First-principles data

Cu7Ag in Pmmm was studied in BEEF-vdW, where its heat of formation equals 0.0 eV atom⁻¹.